DFT results

When a (10-10)-oriented slab of Al5GaN6 (~9 Å thick ({11-20} of the parent hexagonal lattice), outermost Al replaced by B) is calculated with optB88-vdW, the ionization potential is 6.50 eV. When a (100) slab of HfO4Ti (I-4m2, No. 119) (5.8 Å thin film) is calculated with r2SCAN, the ionization potential is 6.93 eV. When the P(N) defect in a sheet of BrNZr (sublattice concentration 1/8) is calculated with LDA (remark: doubtful), the ionization potential is 6.18 eV. When the (010) surface of ScIn2AlN4 (Cm) (5.1 Å film) is calculated with PBE, the ionization potential is 4.80 eV. We ran PBE+D3(BJ) on a sheet of ZrSnS4 (P2/m) (1 layer) and found that its ionization potential is 6.52 eV. We ran PBE+D3(BJ) on a sheet of Si3AsP2 and found that its ionization potential is 5.66 eV. We ran PBEsol+D3 on a 2D slab of paraguanajuatite (Bi2Se3) (N = 3 layers) and found that its ionization potential is 5.61 eV. When the (11-20) surface of HgMgSeTe (R3m) (13.5 Å film) is calculated with PBE+D3(BJ), the ionization potential is 5.15 eV.